Simulation summary

- SrPt₂SnBi (space group P2₁/m): r2SCAN+rVV10 mean Bader basin volume (Sr) 19.4 Å³, mean Bader basin volume (Pt) 27.1 Å³, mean Bader basin volume (Sn) 20.5 Å³, mean Bader basin volume (Bi) 26.1 Å³
- Na₃Sc₂IrO₆ (space group C2/m): r²SCAN mean Bader basin volume (Na) 7.7 Å³, mean Bader basin volume (Sc) 8.2 Å³, mean Bader basin volume (Ir) 14.4 Å³, mean Bader basin volume (O) 13.6 Å³
- ScFePd₆ (space group Fm3̄m): r²SCAN mean Bader basin volume (Sc) 9.6 Å³, mean Bader basin volume (Fe) 11.3 Å³, mean Bader basin volume (Pd) 16.6 Å³
- Sr₂Pd₆BAs (space group R3̄m): r²SCAN mean Bader basin volume (Sr) 18.1 Å³, mean Bader basin volume (Pd) 20.4 Å³, mean Bader basin volume (B) 6.5 Å³, mean Bader basin volume (As) 20.2 Å³
- Rb₅Hg₂F₁₂ (space group C2/m): r²SCAN mean Bader basin volume (Rb) 25.6 Å³, mean Bader basin volume (Hg) 18.1 Å³, mean Bader basin volume (F) 16.5 Å³
- MgRh4Sn2 (space group R-3m): r²SCAN mean Bader basin volume (Mg) 4.9 Å³, mean Bader basin volume (Rh) 19.9 Å³, mean Bader basin volume (Sn) 16.2 Å³
- high-temperature clinoenstatite (MgSiO3) (space group C2/c): r²SCAN mean Bader basin volume (Mg) 4.8 Å³, mean Bader basin volume (Si) 2.8 Å³, mean Bader basin volume (O) 15.4 Å³
- Fr₂KScI₆ (space group Fm3̄m): r2SCAN+rVV10 mean Bader basin volume (Fr) 50.0 Å³, mean Bader basin volume (K) 19.9 Å³, mean Bader basin volume (Sc) 11.2 Å³, mean Bader basin volume (I) 54.7 Å³
- FrSb(AsO₄)₂ (space group P3̄): r²SCAN mean Bader basin volume (Fr) 42.9 Å³, mean Bader basin volume (Sb) 8.7 Å³, mean Bader basin volume (As) 8.0 Å³, mean Bader basin volume (O) 16.5 Å³
- NiAl₅ (space group P4/mmm): r²SCAN mean Bader basin volume (Ni) 19.0 Å³, mean Bader basin volume (Al) 13.7 Å³
- Hf2Ni2InSb (space group Pm): r²SCAN mean Bader basin volume (Hf) 15.2 Å³, mean Bader basin volume (Ni) 17.0 Å³, mean Bader basin volume (In) 22.3 Å³, mean Bader basin volume (Sb) 25.5 Å³
- C₁₂H₁₀Cl₂N₂Zn (space group P1̄): r2SCAN+rVV10 mean Bader basin volume (N) 13.2 Å³, mean Bader basin volume (H) 6.3 Å³, mean Bader basin volume (Zn) 12.2 Å³, mean Bader basin volume (C) 10.4 Å³, mean Bader basin volume (Cl) 34.3 Å³